According to DFT (r2SCAN), O-site vacancy in a low-density amorphous InGaZnO₄ model (4.75 g/cm³) (site-averaged, O coordinated to 3 Ga) (remark: a learned potential made the glass; not checked against measurements) has an energy relative to the average O site, charge +2 of 0.19 eV.
At the one-shot HSE06 on r²SCAN+rVV10 orbitals and geometries level, a free-standing (110) slab of tetragonal (P42/nmc) ZrO₂ with 6 cation layers (planes indexed using lattice constants 3.6, 3.6, 5.2 Å, after adsorption of 2 H₂O on each face of the 26 Å² cell) (remark: the same calculation in r2SCAN+rVV10 missed its lab check) shows a surface energy per unit area (mean of both faces, relative to the crystal and free H2O at 0 K) of -0.1 J m-2 and a [E(slab + n H₂O) − E(bare slab) − n E(H₂O)]/n of -1.566 eV.
According to r²SCAN+rVV10//rev-vdW-DF2, TaNBr₄_ad + H_ad → TaNBr₃_ad + HBr_ad on TaN(101̄1) (ε phase, N-terminated) (remark: the same calculation in rev-vdW-DF2 missed its lab check; close to its periodic image, so may depend on the cell's size; the barrier may be far too high, as the path may not begin at the reactant's lowest pose; only an estimate, as no saddle converged) has an energy barrier measured from the isolated adsorbed reactants of 3.49 eV.
At the r²SCAN+rVV10 level, the etch step (*N)2(*NH)Si(OH) + HF(g) → (*N)2(*NH)SiF + H2O(g) (HF replacing OH, with a neighbouring group of the surface as the proton's relay) on β-phase Si₃N₄ (0001) surface functionalized with OH at 6.0 groups/nm² and NH at 6.0 groups/nm² (simulation cell of 1.50 nm²) (remark: one edge is a state of the slab's back; the surface is metastable, as it has a lower form) shows an E_HOMO (slab, before reaction, vs. vacuum) of -6.62 eV, an energy of the lowest unoccupied state of the initial slab, referenced to vacuum of -1.99 eV, a slab HOMO energy vs. vacuum after reaction, with any gas-phase product removed of -6.57 eV and a lowest unoccupied eigenvalue of the reacted slab, referenced to the vacuum level, with no gas-phase products present of -1.94 eV.
According to DFT (r2SCAN), a regular Al-O bond near the interface of amorphous Al2O3 on bixbyite In2O3(001) (2.0 Å into the amorphous Al2O3 from interface 2, total charge 0, reaction: Al-O + H2 → Al-H + H-O) (remark: one path at one site in one model; may include a change elsewhere in the stack; an end point may not be fully relaxed; not checked against measurements) has an activation energy of the reverse reaction of 0.58 eV.
According to HSE06-D3(BJ)//r²SCAN+rVV10, the etch reaction HfF4(s) + CH3OH(g) → HfF3(OCH3)(g) + HF(g) of HfF₄ in its bulk form (C2/c) (remark: only r2SCAN+rVV10 has a lab check's verdict) has an energy of the overall reaction per atom removed of 2.70 eV.
According to DFT (r2SCAN), an O atom (bonded to 4 In; 2.93 Å from the defect) at interstitial H (charge -1; as H on metal; nearest metals In at 2.0 Å, In at 2.0 Å, In at 2.6 Å, In at 2.8 Å and In at 3.4 Å) in In₂O₃ in the amorphous phase (remark: not checked against measurements; a learned potential made the glass; usually not the lowest form at this charge; without the cell's charged background, about 0.2 eV higher per unit of positive charge; with the core hole its sign may differ) has an initial-state contribution to the O 1s binding energy shift from the average over O atoms in the defect-free film of -0.18 eV and an initial-state O 1s core-level shift (CLS) from the same atom's binding energy in the pristine structure of 0.03 eV.
According to LAK on r²SCAN geometries, an O atom (bonded to 2 Ga and 2 Zn; 3.39 Å from the defect) (the higher in coupling of 2 such) at an O vacancy holding one H (charge -1; as H on metal; the missing O was bonded to 2 Ga and 1 Zn; nearest metals Ga at 1.6 Å, Ga at 1.7 Å, Zn at 2.1 Å, Zn at 2.6 Å and Zn at 3.5 Å) in amorphous Ga-Zn oxide (Ga:Zn = 1:2) (remark: such values missed their lab check; a learned potential made the glass; metals trap two of the electrons, and in HSE06 such forms are almost never as stable as charge +1) has a ¹⁷O quadrupolar coupling constant C_Q of 2.81 MHz.
At the hybrid DFT (HSE06) level, V_O with 2 added H near the a-HfO₂/a-InGaZnO₄ interface (within non-crystalline InGaZnO₄, 2.4 Å from interface no. 1) (remark: one site in one model; includes a wider rearrangement of the stack; not checked against measurements) shows an E_b relative to 2 free H atoms (positive if bound), at fixed charge q = +1 of 5.24 eV and an E_b relative to 2 free H atoms (positive if bound), at fixed charge q = 0 of 4.54 eV.
According to ωB97M-V//ωB97X-D3(BJ), the gas-phase dissociative ionization e⁻ + HfCl2(OMe)2 → HfCl(OMe)2 + Cl⁺ + 2 e⁻ (remark: not checked against measurements) has a thermochemical onset at 0 K of 18.35 eV.
At the r²SCAN+rVV10 level, the reaction Hf-N + HF → Hf-F + H-N of one molecule with one Hf-N bond in amorphous Hf2Si2O5N2 (mean over 3 typical bonds) (remark: this method missed its lab check on reaction energies; a learned potential made the glass; the search is unsure in glasses with a metal; many such bonds gave no path; at some sites the attacked bond doesn't fully break) shows a reaction energy relative to the gas-phase molecule and the pristine glass (negative = exothermic) of -0.72 eV.
According to HSE06 on r²SCAN+rVV10 geometries, the 180° domain wall on (11-20) in wurtzite Al0.792Sc0.208N (the armchair inversion boundary, one random arrangement of 240 sites) (remark: not checked against measurements) has a wall energy of 246 mJ/m² and a mean barrier for sideways motion of the flat domain wall by one step of 218 mJ/m².
At the B3LYP-D4/C-PCM level, the first intermediate in the aqueous cleavage of the Ti-O bond of Ti(OH)3-OTi(OH)3 (a cluster model of TiO2) by HO2⁻ (keeping its O-O bond) (3 further explicit waters, etchant at 1 mol/L, a path on which the metal first binds the new group; at this point: with the bond whole and a new group other than water on the metal) shows a Ti-O bond distance (bond to the leaving group) of 1.919 Å.
According to r²SCAN+rVV10, Mg/Ti co-doped zinc-blende GaN (8.33% Mg and 8.33% Ti, as fractions of cation sites) (fully relaxed, single Ga₄₀Mg₄Ti₄N₄₈ SQS) has an average effective coordination number of Ga of 4.0, a mean bond length of gallium atoms of 1.947 Å, an average effective coordination number of Ti of 4.0, a mean bond length of titanium atoms of 1.922 Å, an average effective coordination number of Mg of 4.0 and a mean bond length of magnesium atoms of 2.042 Å.
At the rev-vdW-DF2 level, CHC* → CH* + C* on I-precovered Rh(111) (4.0 I/nm²) (in-plane cell area 1.01 nm²) (remark: this method missed its lab check on clean surfaces' barriers; the saddle has no imaginary mode on a rigid slab; the barrier may be too low, as DFT didn't follow the whole path) shows an energy barrier for the surface reaction from the adsorbed initial state of 0.77 eV, a reverse activation barrier from the separately adsorbed products of 1.17 eV and a ΔE_a,app (covered − clean), with gas-phase reference states of 0.57 eV.
At the PBEsol on r²SCAN+rVV10 geometries level, a shorted capacitor of wurtzite Al0.67Sc0.33N (0001) between Mo(110) electrodes (8 cation planes thick, ordered alloy with zigzag chains of the rarer cation, bcc Mo strained to fit the film, abrupt single-domain model, with 2/3 N added for each outermost cation at its top interface) (remark: not checked against measurements; an electrode reconstructed) shows a polarisation-induced change in mean electron barrier Δφ_n (both interfaces, up state minus down state) of -0.19 eV and a [E(P↑) − E(P↓)]/A of -1.37 J m-2.